Calculated properties

With r²SCAN, we obtain for Ga on Zr's site in amorphous Zr41Si11N48 (mean over sites) (remark: a learned potential made the glass) a Bader effective charge of Ga, positive for electron loss of 1.50 e, a V_Bader(Ga) of 10.1 Å3, a μ(Ga) of 0 μ_B and a distance between Ga and the closest atom of 1.95 Å.
Calculations on an O dopant on a P site adjacent to an O dopant on a P site (O_P–O_P) in cubic GaP (q = -2) with r²SCAN yield a Bader charge of one Ga atom 1.9 Å from the defect center of 0.82 e, a Bader charge of one Ga atom 2.1 Å from the defect center of 1.24 e, a Bader charge of one Ga atom 2.4 Å from the defect center of 0.85 e, a Bader charge of one Ga atom 2.9 Å from the defect center of 0.50 e, a Bader charge of one Ga atom 3.0 Å from the defect center of 1.03 e and a Bader charge of one P atom 3.1 Å from the defect center of -0.81 e.
With r²SCAN, we obtain for In on Ga's site next to interstitial Ga in beta-Ga2O3 (C2/m) (charge +3, on the Ga site with 4 O at 1.84 to 1.87 Å and the Ga site with 6 O at 1.94 to 2.07 Å, atom: Ga with 4 O at 1.75 to 1.90 Å, part of the defect) a net Bader charge on Ga in the ground state of 1.85 e.
With r2SCAN on r2SCAN+rVV10 geometries, we obtain for a surface Ga atom (bonded to 3 N, and to C of the adsorbate; 0.2 Å above the adsorbate-free surface's top heavy atom) beside reacted SiHMe3 (split into C2H7Si (on N) and CH3 (on Ga)) on bare GaN(10-10) (coverage 1.01 per nm²) (remark: other products may be lower) a net Bader charge of the gallium atom in the ground state of 1.51 e and a QTAIM charge of Ga in the presence of the core hole, including the hole's charge of 1.81 e.
With r2SCAN+rVV10, we obtain for one Ga atom on suspended single-layer 1H-MoSe₂ with a vacancy cluster of one Mo plus three nearest-neighbour Se atoms, cut from the top face (at its adsorption site for approach from above) a Bader effective charge of Ga, positive for electron loss of 0.37 e, a Hirshfeld magnetic moment of Ga of 0.06 μ_B, a total spin moment M_tot of 1 μ_B, a shortest Ga–Se interatomic distance of 2.91 Å and a shortest Ga–Mo interatomic distance of 3.00 Å.
Calculations on a Ga interstitial defect (Gaᵢ) in tetragonal tantalum nitride Ta₄N₃ (I4/mmm) (vacancy-ordered rock-salt structure) with r²SCAN yield a QTAIM atomic charge q(Ga) of -1.03 e, a Ga magnetic moment of 0 μ_B, a relaxation volume of 14.2 Å3 and a d_min(Ga-Ta) of 2.35 Å.
Calculations on a Ga dopant on a Si site adjacent to a vacant C site (Ga_Si–Va_C) in 4H-SiC (P6₃mc) (4H polytype, charge -1, on the C site with 4 Si at 1.89 Å and the Si site with 4 C at 1.89 to 1.90 Å, atom: Ga with 3 C at 1.99 to 2.08 Å, part of the defect) with r²SCAN (remark: the vacancy's electrons may be shared out unevenly) yield a net Bader charge on Ga in the ground state of 1.01 e.
Calculations on an extra Ga atom in amorphous TaC (relaxed from the largest voids, mean over sites) with r²SCAN (remark: a learned potential made the glass) yield a Ga Bader charge in the transition state for the lowest-barrier migration hop of 0.43 e, a volume enclosed by the zero-flux surfaces around Ga at the lowest-barrier hop's saddle point of 14.1 Å3, a magnetic moment of Ga at the easiest hop's saddle of 0 μ_B and a d_NN(Ga) at the saddle point of the lowest-barrier hop of 2.05 Å.